Compound & Case & Theory & Remark & ¹¹⁵In C_Q [MHz] \\
\hline
low-density a-InGaZnO₄ (ρ = 5.24 g/cm³) & In atom (bonded to 5 O at 2.06 to 2.20 Å), defect-free quenched configuration #6 & r²SCAN with semicore states & such values missed their lab check, which had only other elements; a learned potential made the glass & -97 \\